First-principles data

Compound; Space group; System; Functional; Remark; ΔE_f [eV]
HgCr2Se4; Fd-3m; neutral Se-on-Hg antisite, 28-atom cell, from the pure elements; HSE06 hybrid DFT; doubtful: it includes the strain energy of another functional's geometry; 1.81
Tl2Cu2GeTe4; No. 42; neutral tellurium monovacancy (site 2 of 2), 36-atom host supercell, chemical potentials taken from the elemental phases; PET-OMat-S (machine-learned potential); -; 1.11
Ba4Ni; No. 43; neutral nickel monovacancy, 30-atom supercell, Ni-rich conditions; vdW-DF2; doubtful: it includes the strain energy of another functional's geometry; 0.76
KNa2Ag3P2; No. 166; neutral potassium monovacancy, 32-atom host supercell, chemical potentials taken from the elemental phases; r²SCAN+D3(BJ); doubtful: it includes the strain energy of another functional's geometry; 2.26